Calculated properties

Within r2SCAN meta-GGA, NiCo6Ag [P4/mmm] is found to have a calculated band-gap energy of 0.0 eV.
Within r2SCAN meta-GGA, FePdCu₂ [I4̄m2, tetragonal] (parallel spin configuration) is found to have a calculated band-gap energy of 0.0 eV.
Within HSE06 hybrid DFT, Sn5STe4 [R-3m] (at 2 GPa) is found to have a calculated band-gap energy of 0.0 eV.
Within HSE06 hybrid DFT, TlCrF₆ [R3̄, rhombohedral] (biaxially strained by -0.75% in the (0001) plane) is found to have a calculated band-gap energy of 3.3 eV.
An isolated sheet of ordered W₀.₅Mo₀.₅O₃ (in-plane strain: +1.6%, biaxial) was studied in HSE06 hybrid DFT, where its calculated band-gap energy equals 3.0 eV.
Within evGW@r²SCAN, Sn2SeTe [Pmn21] (+2.4% uniaxial strain along [100]) is found to have a calculated band-gap energy of 0.8 eV.
Within HLE17, MnHgI2 [C2/m] is found to have a calculated band-gap energy of 1.6 eV.
Within AM05, Cs₂InSb [P2₁/m, monoclinic] (under uniaxial strain of +1% in the [010] direction, other dimensions fixed) is found to have a calculated band-gap energy of 0.3 eV.
Within DFT (PBEsol), CrRu₂ZnCd [Pmmn, orthorhombic] (lattice parameters set to CrRu₂ZnGa values) is found to have a calculated band-gap energy of 0.0 eV.
AgSbS₁₆F₆ [C2/c, monoclinic] (P = 0.5 GPa) was studied in HSE06+D3(BJ), where its calculated band-gap energy equals 3.6 eV.
Within DFT-LDA, TiPtS₄ [P3̄m1, trigonal] (remark: doubtful: the gap is so narrow that the bands may be crossed or inverted) is found to have a calculated band-gap energy of 0.1 eV.
Sr2AgZn2Sb3 [P63/mmc] (at 0.5 GPa) was studied in DFT (PBEsol), where its calculated band-gap energy equals 0.0 eV.